Simulation summary

## N vacancy near the interface of SiO₂ deposited on the polar faces of Al₀.₂₅Ga₀.₇₅N, 0.7 Å into the Al0.25Ga0.75N from interface 2, the N face, (000-1), of Al0.25Ga0.75N against SiO2, at a site bonded to 1 Al + 2 Ga + 1 Si
HSE06 hybrid DFT results
remark: one site in one model; the defect moves or rebonds away from this site; this method missed its lab check; includes rebonding
vertical level above valence band of Al0.25Ga0.75N (charge 0 to +1): 1.81 eV
relaxation energy after the vertical transition (charge 0 to +1): 1.87 eV
mass-weighted displacement ΔQ between the charge states (+1/0): 5.5 amu^½ Å